First-principles data

When the W/o-ZrO2/W stack in short circuit ((001)-oriented Pca2_1 film, (110)-oriented metal) (8 cation planes thick, bcc W strained to fit the film, abrupt single-domain model, polarization counted from cubic fluorite, with 1/2 F added for each outermost cation at its top interface, polarized away from the top interface, at the interface that the polarization points toward) is calculated with r2SCAN+rVV10 (remark: not checked against measurements), the area-normalised count of contacts from film oxygen to electrode tungsten is 8.8 per nm², the length of the shortest contact between oxygen in the film and tungsten in the electrode is 2.00 Å, the average O–W contact length (O in the film, W in the electrode) is 2.09 Å, the area-normalised count of contacts from film zirconium to electrode tungsten is 28.8 per nm², the length of the shortest contact between zirconium in the film and tungsten in the electrode is 2.83 Å and the average Zr–W contact length (Zr in the film, W in the electrode) is 3.25 Å.
We ran r2SCAN+rVV10 on the W/o-Hf0.5Zr0.5O2/W stack in short circuit ((001)-oriented Pca2_1 film, (110)-oriented metal) (8 cation planes thick, ordered alloy, bcc W strained to fit the film, single domain, polarization counted from cubic fluorite, with Ga in place of all the outermost cations and 1/2 O removed for each outermost cation at its top interface, polarized away from the top interface, at the interface that the polarization points away from) (remark: not checked against measurements; an interface reacted; the film reconstructed here) and found that its area-normalised count of contacts from film oxygen to electrode tungsten is 12.6 per nm², its length of the shortest contact between oxygen in the film and tungsten in the electrode is 1.84 Å, its average O–W contact length (O in the film, W in the electrode) is 2.07 Å, its area-normalised count of contacts from film gallium to electrode tungsten is 15.1 per nm², its length of the shortest contact between gallium in the film and tungsten in the electrode is 2.63 Å and its average Ga–W contact length (Ga in the film, W in the electrode) is 3.02 Å.